DFT results

Q: What does HSE06 hybrid DFT give for CsNaZn2P2 in P4mm?
A: The calculated smallest direct gap is 1.244 eV.

Task: estimate the B1WC result for PbC2O4 in C2/c (on the lattice of SnC2O4).
Answer: calculated band gap 4.2 eV

Q: What does HSE06 hybrid DFT give for NbMoCu2Al4 in C2?
A: The density of states within about 0.4 eV of the Fermi energy is 0.432 states/eV per atom.

Q: What does rVV10 give for C4H6S2 in Fdd2?
A: The mean atomic volume is 12 Å³ per atom.

Q: What does HSE06 hybrid DFT give for CaMg2CrSe4 in Fmmm (remark: not the ground state)?
A: The mean atomic volume is 22 Å³ per atom.

Task: estimate the GLLB-SC result for rock-salt BaO in Fm-3m.
Answer: calculated smallest direct gap 4.570 eV
Experiment gives it a smallest direct gap of 3.98 eV (NaCl type, single crystal, 2 K, direct gap at X point).

Task: estimate the DFT (PBEsol) result for BaAg2SiO3Se in Cmm2 (+1% biaxial strain parallel to (100)).
Answer: total energy per atom referenced to zero strain 0.922 meV/atom and half-trace of the in-plane stress tensor (compression negative) 0.835 GPa

Task: estimate the optB88-vdW result for C2H8ClN5O in P-1.
Answer: calculated band gap 4.4 eV

Q: What does HSE06 hybrid DFT give for BaGa2Se2Te2 in Cccm?
A: The mean atomic volume is 33 Å³ per atom.

Task: estimate the r2SCAN meta-GGA result for NbNi2Al8 in Immm (+4.5% biaxial strain parallel to (100)).
Answer: largest Ni–ligand distance in the first coordination shell 2.830 angstrom and strain component in the direction normal to (100) -3.628 %

Q: What does HSE06 hybrid DFT give for Sc2In2P3F3 in C2 (+3% [010] uniaxial strain)?
A: The largest P–ligand distance in the first coordination shell is 2.726 angstrom and the average lateral strain is -1.239 %.

Q: What does WC give for CaCu6Ga2 in P4/mmm?
A: The density of states within about 0.2 eV of the Fermi energy is 0.361 states/eV per atom.

Task: estimate the AM05 result for AgCu2 in Cmcm.
Answer: mean atomic volume 13 Å³ per atom

Q: What does mBEEF give for Fe3Sn2 in R-3m (at 6 GPa)?
A: The density of states within about 0.2 eV of the Fermi energy is 0.419 states/eV per atom, the spin polarisation in the vicinity of the Fermi level is 0.83 % and the maximum atom-resolved spin moment is 2.316 μB.
In the lab, Fe3Sn2 (rhombohedral, R-3m) at ambient pressure shows an ordered moment of 2.02 μB (for Fe, 4.2 K).

Q: What does TM give for LaInS2 in R-3m?
A: The hole effective mass (harmonic mean over directions) is 0.381 mₑ.

Q: What does DFT (PBEsol) give for CaGe2S3 in I4/mmm?
A: The electron effective mass is 0.13 mₑ.

Task: estimate the r2SCAN meta-GGA result for TaNb2VN4 in Pmm2 (at 3 GPa).
Answer: mean atomic volume 10 Å³ per atom

Task: estimate the HSE06 hybrid DFT result for Pt7Ni in Fm-3m (remark: doubtful).
Answer: lowest zone-center optical phonon frequency (negative if imaginary) 77.20 cm-1

Q: What does r2SCAN meta-GGA give for Ga3N2Sb in R32?
A: The calculated smallest direct gap is 1.526 eV.

Task: estimate the HSE06 hybrid DFT result for CsRbLiSb in P2_1/m.
Answer: electron effective mass 0.20 mₑ

Q: What does PBEsol+U give for Cs3MnO4 in I-42m (on the lattice of Cs3ReO4)?
A: The electron effective mass is 2.03 mₑ.

Q: What does HSE12s give for AgAu4Sn in F-43m?
A: The density of states within about 0.2 eV of the Fermi energy is 0.417 states/eV per atom.

Task: estimate the MACE-MPA-0 (machine-learned potential) result for Ba2CN2Cl2 in C2/m.
Answer: E_form -1.7 eV per atom

Task: estimate the HSE06 hybrid DFT result for Sr2CuP2O8 in C2/m.
Answer: net magnetic moment μ 0.1 μ_B/atom